Computed values

argutite (GeO2), migration of the bromine interstitial, path: the lowest for long-range travel along one line, charge +1 by DFT-r2SCAN (remark: not checked against measurements) => migration barrier at a hydrostatic volume change of -1.5% 0.741 eV, migration barrier at a hydrostatic volume change of +1.5% 0.758 eV, migration barrier at -2% biaxial strain in the (001) plane 0.783 eV, migration barrier at -1% strain under uniaxial stress along [100] in the most favourable orientation 0.827 eV, migration barrier at +1% strain under uniaxial stress along [100] in the most favourable orientation 0.804 eV